DFT results

r²SCAN+rVV10 run on glassy ZrSiO4, one He atom, at one cell's lowest site, centred 2.56 Å from the nearest atom of the undisturbed glass, closest contact He to O 2.63 Å, at rest (remark: a learned potential made the glass) finished: Bader charge of He = -0.02 e, largest displacement of an atom of the glass = 0.09 Å, strain energy of the glass = 0.01 eV
r2SCAN run on molybdenum (Mo) (space group Im-3m), vacancy-trapped helium, He next to 14 Mo finished: Bader charge of He = -0.12 e, Bader volume of He = 5.4 Å³
r²SCAN+rVV10 run on amorphous silicon oxycarbide with 9% C and no H (modelled as Si42C10O64), one He atom, at one cell's lowest site, centred 2.97 Å from the nearest atom of the undisturbed glass, closest contacts He to O 2.98 Å and He to O 3.07 Å, at rest (remark: the glass is a bond-switching model) finished: Bader charge of He = -0.01 e, largest displacement of an atom of the glass = 0.01 Å, strain energy of the glass = 0.00 eV
r2SCAN run on rhodium metal (Rh) (space group Fm-3m), interstitial helium (He_i), another low site, He next to 4 Rh, 1.65 Å from the nearest ideal Rh site finished: Bader charge of He = -0.10 e, Bader volume of He = 3.2 Å³
r2SCAN run on Al (space group Fm-3m), cleavage through a sheet of interstitial He in the (111) plane, 3.63 He per nm² or 1 per 4 primitive cells of the plane, neutral cell, cut between atomic planes 2.30 Å apart, with He in the crystal before cleaving (remark: the guests by themselves already part the crystal) finished: Bader charge of He = -0.14 e, shortest He-Al distance = 1.955 Å, expansion normal to the sheet = 1.38 Å
r²SCAN+rVV10 run on glassy Si4O5N2, one He atom, at one cell's bottleneck, in a ring of 7 Si, 3 N and 4 O atoms, centred 2.21 Å from the nearest atom of the undisturbed glass, closest contact He to O 2.33 Å, at the transition state (remark: a learned potential made the glass) finished: Bader charge of He = -0.02 e, largest displacement of an atom of the glass = 0.12 Å, strain energy of the glass = 0.03 eV
r²SCAN+rVV10 run on amorphous HfAl2O5, one He atom, at one cell's lowest site, centred 2.44 Å from the nearest atom of the undisturbed glass, closest contact He to O 2.51 Å, at rest (remark: a learned potential made the glass) finished: Bader charge of He = -0.03 e, largest displacement of an atom of the glass = 0.07 Å, strain energy of the glass = 0.02 eV
r²SCAN+rVV10 run on glassy Si3N4, one He atom, at one cell's lowest site, centred 2.7 Å from the nearest atom of the undisturbed glass, closest contact He to N 2.72 Å, at rest (remark: a learned potential made the glass) finished: Bader charge of He = -0.03 e, largest displacement of an atom of the glass = 0.03 Å, strain energy of the glass = 0.00 eV
r²SCAN+rVV10 run on glassy Al2O3, one He atom, at one cell's bottleneck, in a ring of 5 Al and 5 O atoms, centred 1.76 Å from the nearest atom of the undisturbed glass, closest contact He to Al 1.86 Å, at the transition state (remark: a learned potential made the glass) finished: Bader charge of He = -0.06 e, largest displacement of an atom of the glass = 0.27 Å, strain energy of the glass = 0.25 eV
r2SCAN run on TiN (space group Fm-3m), He migration by the interstitial mechanism, at the highest saddle for diffusion in three dimensions, He next to 2 Ti and 2 N finished: Bader charge of He = -0.09 e, Bader volume of He = 3.3 Å³
r2SCAN run on aluminum nitride (AlN) (space group P6_3mc), He_i at the (11-20) prismatic stacking fault (PSF), with a shift of 1/2[1-101], charge 0 finished: Bader charge of He (on the lowest site in the fault) = -0.07 e, distance from He to its nearest atom (on the lowest site in the fault) = 2.198 Å, Bader charge of He (far from the fault) = -0.11 e, distance from He to its nearest atom (far from the fault) = 1.994 Å, relaxation volume (far from the fault) = 3.2 Å³
r²SCAN+rVV10 run on glassy InGaZnO4, one He atom, at one cell's lowest site, centred 1.87 Å from the nearest atom of the undisturbed glass, closest contact He to O 2.38 Å, at rest (remark: a learned potential made the glass; bonds of the glass change) finished: Bader charge of He = -0.03 e, largest displacement of an atom of the glass = 0.91 Å, strain energy of the glass = 0.21 eV
r2SCAN run on TiSi2 (space group Fddd), He trapped at a vacancy of Si, He next to 1 Ti finished: Bader charge of He = -0.10 e, Bader volume of He = 5.4 Å³
r²SCAN+rVV10 run on amorphous sp²-bonded BN, one He atom, at one cell's lowest site, centred 2.76 Å from the nearest atom of the undisturbed glass, closest contact He to B 2.76 Å, at rest (remark: the glass is a bond-switching model) finished: Bader charge of He = -0.02 e, largest displacement of an atom of the glass = 0.02 Å, strain energy of the glass = 0.00 eV
r²SCAN+rVV10 run on glassy ZrO2, one He atom, at one cell's bottleneck, in a ring of 4 Zr and 4 O atoms, centred 1.55 Å from the nearest atom of the undisturbed glass, closest contact He to O 2.03 Å, at the transition state (remark: a learned potential made the glass; bonds of the glass change) finished: Bader charge of He = -0.05 e, largest displacement of an atom of the glass = 0.55 Å, strain energy of the glass = 0.70 eV
r2SCAN run on CuAl2 (space group I4/mcm), He trapped at a vacancy of Al, He next to 9 Al and 4 Cu finished: Bader charge of He = -0.09 e, Bader volume of He = 6.6 Å³